First-principles data

MgAl2 (I41/amd) | r2SCAN | single-crystal elastic constant C11 104 GPa | single-crystal elastic constant C12 53.5 GPa | single-crystal elastic constant C13 49.0 GPa | single-crystal elastic constant C33 98.5 GPa | single-crystal elastic constant C44 36.3 GPa | single-crystal elastic constant C66 42.7 GPa
Ga1 Hf1 Ni1 Rh1 (F-43m) | r2SCAN | electronic DOS at the Fermi energy 0.38 per eV per atom
Ag4 La1 Mg5 (P4/mmm) | r2SCAN | R(450 nm) 79 % | R(550 nm) 74 % | R(633 nm) 75 % | R(650 nm) 75 %
Ca2 Cd1 P1 Sb1 (Cmc2_1) | r²SCAN+rVV10 shifted to the HSE06 gap | calculated absorption onset relative to the band gap 0.75 eV | threshold energy for direct absorption of 10 per micrometer 2.53 eV | α_direct at λ = 589 nm 3.2 per μm | photovoltaic efficiency limit of a 0.5 μm film from direct optical transitions 14.9 %
As2 Br6 Cl3 Rb3 (P-3m1) | r²SCAN+rVV10 | As-site Vzz -3.14 ×10²¹ V/m² | asymmetry parameter of the electric field gradient at As 0.00 | unsigned quadrupole coupling constant (QCC) of As 23.6 MHz | max. NQR freq. (As) 11.8 MHz | Br-site Vzz 40.5 ×10²¹ V/m² | asymmetry parameter of the electric field gradient at Br 0.01
Au3 Ge1 La2 (Pmm2) | r2SCAN | energy width ΔE of the hyperbolic window 0.00 eV | interband ε2 averaged over 800–2500 nm 31
Ag1 Au6 Sb1 (Fmmm) | r2SCAN | ΔHf 0.03 eV per atom
Fe1 Hf1 Ir4 Zn2 (P4/mmm) | r2SCAN | unscreened Drude plasma frequency ħω_p 3.63 eV | minimum unscreened ħω_p over polarizations 3.53 eV | lowest plasmon energy 15.12 eV | solar energy absorption of an opaque layer 46 % | luminous transmittance of a 10 nm thick film 17 % | energy width ΔE of the hyperbolic window 0.00 eV